A silicon atom occupying an aluminum lattice site (Si_Al) in CuAu-ordered GaAlN2 was studied in r2SCAN with HSE06 band edges, where its (0/1+) donor level above the valence band equals 4.12 eV and its (0/1+) donor level below the conduction band equals 0.05 eV. Within r2SCAN with HSE06 band edges, an yttrium-site vacancy (V_Y) in α-YSF in P4/nmm, No. 129 (remark: further charges may be stable) is found to have a (1−/1+) transition level above the valence band of 1.01 eV, a (1−/1+) transition level below the conduction band of 1.27 eV, a (2−/1−) double acceptor level above the valence band of 1.10 eV, a (2−/1−) double acceptor level below the conduction band of 1.18 eV, a (3−/2−) triple acceptor level above the valence band of 1.18 eV and a (3−/2−) triple acceptor level below the conduction band of 1.10 eV. Within r2SCAN+U on a learned potential's paths, iron diffusion via vacancies in nickel iron vanadium oxide NiFeV4O12 in C2, No. 5 (ion charge: 2, path: the easiest) is found to have a migration barrier via the ion's own sites only of 1.74 eV. A sulfur atom occupying a fluorine lattice site (S_F) in tetragonal LaOF in P4/nmm, No. 129 was studied in r2SCAN with HSE06 band edges, where its emission FWHM at 300 K for electron capture in charge state 0 equals 0.61 eV. the farringtonite Mg3(PO4)2 (010) surface (top layer half a plane of Mg, then O) was studied in r²SCAN, where its surface energy σ equals 1.1 J m-2. S vacancy in BiSbS3 in Pnma (site 4c at 0.32 0.25 0.21) was studied in HSE (remark: further charges may be stable), where its (0/2+) transition level above the valence band equals 1.17 eV and its (0/2+) transition level below the conduction band equals 0.69 eV. Within r²SCAN, a (102) slab of zinc beryllium oxide ZnBeO2 in I-42d, No. 122 (top layer O, then Zn2Be2O2) is found to have a surface energy σ of 1.3 J m-2. Within r2SCAN+rVV10 with HSE06 band edges, a nitrogen atom occupying a sulfur lattice site (N_S) in gallium sulfide GaS in P-6m2, No. 187 (2i site at (2/3, 1/3, 0.15)) is found to have a (1−/0) acceptor level above the valence band of 0.58 eV and a (1−/0) acceptor level below the conduction band of 1.82 eV. A single barium impurity atom in tantalum molybdenum nitride TaMoN in P4/nmm, No. 129 was studied in r²SCAN (remark: it replaces Ta), where its solution energy referenced to the solute chemical potential at saturation equals 5.44 eV and its volume change of the host lattice equals 15.0 Å³ per solute atom. Sr migration by the vacancy mechanism in Sr3IrO6 in R-3 (charge: 2, path: the easiest) was studied in r2SCAN on a learned potential's paths, where its diffusion energy barrier equals 1.16 eV. the A15 V3Co (111) surface (top layer 3 V, then Co and, on the other side, top layer Co, then 3 V) was studied in r²SCAN, where its average surface formation energy equals 3.29 J m-2 and its half the trace of the mean surface stress tensor (tensile positive) equals 3.1 N/m. Within HSE, the bismuth magnesium telluride Bi2MgTe4 in R-3m, No. 166 is found to have a computed bandgap in the monolayer limit of 1.61 eV. The (001) surface of CaBiCuSe3 in P21/m (ending in Se over BiSe, from the bulk band edges) was studied in r2SCAN+rVV10, where its EA equals 3.8 eV. Within r²SCAN, a single antimony impurity atom in hcp Al in P63/mmc, No. 194 (remark: it replaces Al) is found to have a solution energy E_sol (elemental solute reference) of 1.26 eV, a volume change of the host lattice of 12.4 Å³ per solute atom and a vacancy–solute binding energy at the most strongly binding neighbor site of 0.31 eV. A random alloy of Cu2GeSe0.733S2.267 in Imm2 was studied in r²SCAN, where its enthalpy of mixing equals 4.8 meV atom⁻¹, its regular-solution interaction parameter equals 0.052 eV per shared site, its volumetric mass density equals 4.80 g cm⁻³ and its deviation from Vegard's law, (V − V_Vegard)/V_Vegard equals -0.1 %. the apatite-type Sr5(PO4)3F (0001) surface (top layer half a plane of Sr, then 3 O) was studied in r²SCAN, where its Δz of surface Sr (positive away from the slab center) equals -0.22 Å. Within HSE, the silicon–titanium complex (Si_N–Ti_Si) in β-Si3N4 (remark: some electrons of Si_N–Ti_Si(-3) may be the host's own; another spin is within 0.1 eV) is found to have a spin magnetic moment in the -3 charge state of 0 μ_B. Ag on Na's site in Na3AgO2 in Ibam (site 4a at 0 0 0.25, in the growth that favours it most) was studied in r2SCAN with HSE06 band edges, where its ΔHf (EF = E_VBM + Eg/2) equals 0.67 eV. Within r2SCAN+rVV10 with HSE06 band edges, a barium atom occupying a cesium lattice site (Ba_Cs) in cesium rubidium indium phosphide Cs2RbInP2 in Ibam, No. 72 is found to have a (0/1+) donor level above the valence band of 1.53 eV and a (0/1+) donor level below the conduction band of 0.02 eV. A nitrogen atom occupying a sulfur lattice site (N_S) in Dy3AgGeS7 in P63, No. 173 (6c site (0.1, 0.58, 0.65), most favorable growth conditions for this defect) was studied in r2SCAN with HSE06 band edges (remark: further charges may be stable), where its ΔHf (EF = E_VBM + Eg/2) equals 2.11 eV. The (100) surface of ZrSnS3 in Pnma (ending in Sn over S (out of ZrS), S, Zr (out of ZrS) and S) was studied in r2SCAN+rVV10, where its surface energy σ equals 0.3 J m-2. Within r2SCAN with HSE06 band edges, a cobalt atom occupying an indium lattice site (Co_In) in Ag2InBS4 in I-4, No. 82 is found to have a number of unpaired electrons in the 0 charge state of 4 and a number of unpaired electrons in the -1 charge state of 3. Within r2SCAN+rVV10, the thallium cadmium indium chloride TlCd2InCl8 in C2/m, No. 12 is found to have a shortest Cd–Cl bond length of 2.48 Å, a shortest In–Cl bond length of 2.50 Å and a shortest Tl–Cl bond length of 3.14 Å. A fluorine atom occupying an oxygen lattice site (F_O) in monoclinic HfO2 was studied in HSE, where its spin magnetic moment in the +1 charge state equals 0 μ_B, its spin magnetic moment in the 0 charge state equals 1 μ_B and its spin magnetic moment in the -1 charge state equals 0 μ_B.